DFT results

PET-OMat-S (machine-learned potential) run on CdHg2Zn2Te5 [Imm2, #44] finished: V/N = 33.7 Å³ per atom
r2SCAN+rVV10 run on YCo2Ge2 (100) surface [I4/mmm, #139], 5.9 Å film finished: electronic density of states near the Fermi level (within about 0.2 eV) = 0.799 states/eV per atom